Computed values

rev-vdW-DF2//r2SCAN+rVV10 gives H adsorbed on clean TiN(100), coverage 2.8 nm⁻² (0.71 nm² cell) a work function of 4.70 eV and a work function shift with respect to the unmodified surface of 1.52 eV. rev-vdW-DF2 gives atomic C overlayer on the Co-Si co-terminated (110) face of CoSi$_{2}$ (1.21 nm² cell) (remark: the surface itself rearranges; lies above a mixture of thinner and denser layers in rev-vdW-DF2) a φ (coverage 4.9 nm⁻²) of 5.08 eV and an average net Bader charge on each adsorbate at 4.9 nm^-2 of -1.99 e. PBEsol on rescaled r2SCAN geometries gives a free-standing 1.16 nm diameter [110] nanowire of Al3Sc (space group Pm-3m) (36 atoms per repeat, as Al27Sc9) (remark: this method missed its lab check on elements' work functions) a work function of 3.96 eV. r2SCAN+rVV10 predicts that bare Mo(110) (1.12 nm² cell) has a work function of 4.74 eV.